Calculated properties

O vacancy with added N near the interface of SiO2 on Si3N4, 0.2 Å into the a-Si₃N₄ from interface 1
functional: r2SCAN meta-GGA
remark: one site in one model; one charge is only metastable; the same calculation in HSE06 missed its lab check
defect level (+1/0) above E_V of a-Si₃N₄: -1.17 eV